Computed values

crystal, symmetry, system, method, volume per atom [Å3/atom]
trigonal MgLaNi2Ga2, #164, +1.6% equibiaxial strain in (0001), PBEsol, 17.9
orthorhombic Co2PtSiGe, #38, P = 6 GPa, PET-OMat-S (machine-learned potential), 13.7
tetragonal CuPTe3, #136, -, PBEsol, 26.4
MoAu4, I4/mmm, -, r2SCAN, 17.0